We ran r2SCAN+rVV10 on CdPb2S2Se in I4/mmm (remark: doubtful: it includes the strain energy of another functional's geometry) and found that its ΔEf is -0.69 eV/atom.
We ran DFT (PBE) on HfNbC2 in P4/mmm and found that its ΔEf is -0.84 eV/atom.
When B2 OsTi is calculated with PBEsol+SOC, the ΔEf is -0.69 eV/atom.
We ran vdW-DF-cx on Ti2TaRu3 in P4/mmm and found that its ΔEf is -0.61 eV/atom.
When Mg2ZnTe3 in I-4m2 is calculated with PET-OMAD-S (machine-learned potential), the ΔEf is -0.67 eV/atom.
We ran DFT (r2SCAN) on tetragonal VGeSi in #107 and found that its ΔEf is -0.20 eV/atom.
When RhCu in Pmmn is calculated with DFT (PBE) (remark: doubtful: it includes the strain energy of another functional's geometry), the ΔEf is 0.09 eV/atom.
We ran DFT (r2SCAN) on Mo2NP in P-6m2 and found that its ΔEf is -0.43 eV/atom.
We ran DFT (r2SCAN) on trigonal AlBPSb in #156 and found that its ΔEf is -0.16 eV/atom.
When hexagonal GaAuLa in #194 is calculated with DFT (r2SCAN), the ΔEf is -0.85 eV/atom.
When cubic AlNi2Ti in #225 is calculated with SevenNet-0 (machine-learned potential), the ΔEf is -0.66 eV/atom.
When Al3P2N in Cmc21 is calculated with DFT (r2SCAN) (remark: doubtful: it includes the strain energy of another functional's geometry), the ΔEf is -0.94 eV/atom.
When WGeTi in I4mm is calculated with SevenNet-l3i5 (machine-learned potential), the ΔEf is -0.33 eV/atom.
We ran DFT (LDA) on rhombohedral ordered AlP0.25As0.75 in #160 (remark: doubtful: it includes the strain energy of another functional's geometry) and found that its ΔEf is -0.53 eV/atom.
We ran PET-OMAD-S (machine-learned potential) on tetragonal ordered Ta0.75Nb0.25C in #123 and found that its ΔEf is -0.68 eV/atom.
We ran DFT (PBEsol) on tetragonal Al2CuIr in #123 and found that its ΔEf is -0.58 eV/atom.
When HfTaNb2C4 in P4/mmm is calculated with DFT (PBE) (remark: doubtful: it includes the strain energy of another functional's geometry), the ΔEf is -0.72 eV/atom.
When delta-lithium aluminium oxide is calculated with DFT (PBEsol), the ΔEf is -2.80 eV/atom. Measurements on LiAlO2 (phase not stated) find a formation enthalpy of -284.5 kcal/mol, or -3.084 eV/atom.
We ran DFT (r2SCAN) on hexagonal GaLiSb in #194 and found that its ΔEf is -0.26 eV/atom.
We ran DFT (PBEsol) on hexagonal AlBaSi in #187 and found that its ΔEf is -0.42 eV/atom.
When TiNbCN in P4/mmm is calculated with DFT (PBE), the ΔEf is -1.13 eV/atom.
We ran DFT (PBEsol) on tetragonal AlCuRhTi in #99 and found that its ΔEf is -0.57 eV/atom.
When tetragonal ZnSr2As2 in #139 is calculated with rev-vdW-DF2, the ΔEf is -0.87 eV/atom.
We ran SevenNet-l3i5 (machine-learned potential) on cubic PtHfSi in #216 and found that its ΔEf is -1.01 eV/atom.